First-principles data

| crystal | symmetry | system | method | remark | result |
|---|---|---|---|---|---|
| amorphous Ga2O3 | - | O atom (bonded to 3 Ga at 1.83 to 1.99 Å) (the highest in coupling of 3 such), defect-free, quenched sample 2 | LAK on r2SCAN geometries | such values missed their lab check; a learned potential made the glass | ¹⁷O quadrupole coupling C_Q (eQV_zz/h) 6.61 MHz |
| alpha-quartz silicon(IV) oxide | P3221 | substitutional Sb impurity at the Si site, charge 0, spin 1/2, about C1 symmetry, nucleus: Sb with 4 O at 1.90 to 1.99 Å, part of the defect and with the most spin | HSE06 | the isotropic part lacks core polarization | principal component of the ¹²¹Sb hyperfine A tensor with the lowest absolute value 9613 MHz; ¹²¹Sb principal hyperfine coupling constant of intermediate magnitude 9715 MHz; ¹²¹Sb principal hyperfine coupling constant of largest magnitude 10087 MHz |
| TiO2:Hf (rutile, 1 Hf_Ti in 8 f.u.) | - | single-domain (110)-oriented film, pseudomorphic on SnO2, Cm symmetry, axes of the ideal rutile cell with a ≤ b, at 0 K and constant strain | r2SCAN+rVV10 with PBEsol's Born charges and ε∞ | this method missed its lab check; functionals give different space groups; for one orientation of the dopants; the cell is polar, so this may be a frozen ferroelectric's response; undoped rutile TiO2 comes out much too soft | lowest principal static dielectric constant 55.0; intermediate principal static dielectric constant 108; static dielectric constant εs (largest principal component) 158 |
| the (023) twin boundary in C54 TiSi2 | - | with a the shortest axis and c the longest | RPBE | not checked against measurements | separation work 2.23 J/m^2 |
| beta-trisilicon tetranitride | P63/m | substitutional Pt impurity at the Si site, total spin moment of 0 μB in the -2 charge state and 1 μB in the -3 charge state | r2SCAN | the spin is unsure; one vibration describes it poorly; such barriers missed their lab check, and real ones can be far lower | classical barrier to electron trapping by the defect in charge state -2, from configuration-coordinate curves 0.43 eV; non-radiative electron-capture barrier by Marcus theory, starting from charge state -2 0.15 eV; Marcus-theory energy barrier to hole capture, initial charge -3 0.74 eV |
| reaction SnBr(g) → Sn(g) + Br(g) | - | - | ωB97M-V//ωB97X-D3(BJ) | not checked against measurements; an atom's spin-orbit lowering may be too small | D_0 3.29 eV |
| ZrO2:(Gd,F) in the polar Pca2₁ phase, 6.25% cation-site Gd and 3.12% anion-site F | - | all stresses relaxed to zero, one SQS model Zr30Gd2O62F2, homogeneous (not domain-wall) switching with polar and spacer layers swapped | LDA | not checked against measurements | polarisation switching barrier 47.0 meV per formula unit; relative energy of the reversed state (initial state = 0, dopants not redistributed) 32.0 meV per formula unit; spontaneous polarisation along c, taken as half the switched charge 52.3 μC cm⁻² |
| amorphous 2:1:1 indium-gallium-zinc oxide | - | O atom (neighbours Zn at 1.86 Å (which has 3 O), In at 2.19 Å (5 O), In at 2.28 Å (5 O), In at 2.47 Å (6 O); 3.86 Å from the defect) at an O vacancy (charge 0; the missing O was bonded to 3 In and 1 Ga; nearest metals In at 1.5 Å, In at 1.9 Å, Ga at 2.4 Å, In at 2.8 Å and Zn at 3.2 Å) | HSE06 on r2SCAN geometries | such values missed their lab check; a learned potential made the glass; includes a lasting rearrangement of the glass | ¹⁷O quadrupole coupling C_Q (eQV_zz/h) -2.03 MHz; asymmetry parameter η of the electric field gradient tensor 0.71 |
| gaseous C2F3Cl | - | name: chlorotrifluoroethylene | CCSD(T)//ωB97X-D3(BJ) | - | vertical ionisation energy (VIE) 10.23 eV; first adiabatic ionization energy 9.76 eV; adiabatic EA 0.18 eV |
| amorphous InGaZnO4 of low density (5.24 g/cm³) | - | O atom (neighbours In at 2.01 Å (which has 4 O), In at 2.11 Å (4 O), In at 2.14 Å (6 O); 2.23 Å from the defect) at an O vacancy (charge +1; the missing O was bonded to 2 In and 1 Zn; nearest metals Zn at 1.9 Å, In at 2.3 Å, In at 2.5 Å, Ga at 3.1 Å and Ga at 3.8 Å) | r2SCAN | not checked against measurements; a learned potential made the glass; this form is never the stable one in HSE06 | ¹⁷O isotropic hyperfine coupling constant -67.3 MHz; principal ¹⁷O hyperfine coupling constant of smallest magnitude -61.2 MHz; intermediate-magnitude principal value of the ¹⁷O hyperfine tensor -61.6 MHz; largest-magnitude ¹⁷O A-tensor principal component -79.0 MHz |
| P segregated at the Σ5 (310)[001] symmetric tilt grain boundary in fcc Ir | - | most stable solute configuration, Γ = 1/0.94 atoms/nm² | r2SCAN | - | closest P-Ir separation at the solute atom 2.29 Å; Bader charge on the P solute atom 0.28 e; V_Voronoi of the P solute 12.8 Å³ |
| amorphous In-Ga-Zn oxide (In:Ga:Zn = 2:1:3) | - | O atom (neighbours Zn at 2.01 Å (which has 4 O), Zn at 2.04 Å (5 O), In at 2.12 Å (5 O), In at 2.15 Å (5 O); 2.12 Å from the defect) at an O vacancy (charge +2; the missing O was bonded to 1 In, 1 Ga and 2 Zn; nearest metals Zn at 1.8 Å, In at 2.1 Å, Zn at 2.5 Å, Ga at 2.7 Å and Zn at 3.1 Å) | r2SCAN | not checked against measurements; a learned potential made the glass; includes a lasting rearrangement of the glass; without the cell's charged background, about 0.2 eV higher per unit of positive charge; with the core hole its sign may differ | O 1s binding energy shift without final-state effects, relative to the O average in the defect-free film 0.38 eV; ΔEB(O 1s, initial state) with respect to the same site in the defect-free cell 0.83 eV |
| Ni atom at an interstitial site inside a suspended 2H-MoTe2 monolayer | - | - | HSE06 | such values missed their lab check | (0/-) charge transition level above the VBM 1.40 eV; (0/-) charge transition level below the CBM 0.17 eV; defect level ε(0/-1) with respect to the vacuum level -3.82 eV |
| SiN + H⁺ + 2e⁻ channel in the electron ionization of gas-phase HNSi | - | parent molecule: iminosilylene | B2GP-PLYP-D3(BJ)//ωB97X-D3(BJ) | not checked against measurements | thermochemical threshold at 0 K 19.11 eV |
| the gas-phase ion-pair formation e⁻ + BMe2(NMe3) → BMe2⁻ + NMe3⁺ + e⁻ | - | - | ωB97M-V//ωB97X-D3(BJ) | not checked against measurements | thermochemical threshold at 0 K 8.67 eV |
| MoSi2 | - | step along [1-10] on the (110) surface, C11b structure, unreconstructed, one layer high, from the vicinal (1 1 -1) surface with terraces 7.8 Å wide, lowest-energy edge termination in PBEsol at midway chemical potentials, whose least coordinated atom is Si with 5 neighbours, with 1 more Si atom per period than the crystal and its terraces would have, for the Mo atom with 8 neighbours within 3.13 Å | PBEsol | - | outward relaxation perpendicular to the vicinal surface relative to the bulk-terminated position -0.11 Å; mean bond-length relaxation (d − d_bulk)/d_bulk -1.5 %; mean energy of the filled d states (EF set to zero) -2.50 eV |